* H-containing amorphous SiOCN (11 at.% H, simulated as Si₄₀O₄₀N₁₈C₁₀H₁₄), one Xe atom, at the diffusion bottleneck of one supercell, ring containing 9 Si, 6 N and 3 O, centred 1.75 Å from the nearest atom of the undistorted network, closest approach Xe···H 2.48 Å: r2SCAN+rVV10 (remark: the glass is a bond-switching model) diffusion jump length λ 5.5 Å, greatest start-to-end displacement of an atom of the glass matrix in the activated hop 0.4 Å, ΔE‡ for that one hop from the shallower to the deeper site (coarser settings) 1.66 eV, saddle-point energy of that single hop relative to its lower-energy endpoint (lower-precision settings) 2.79 eV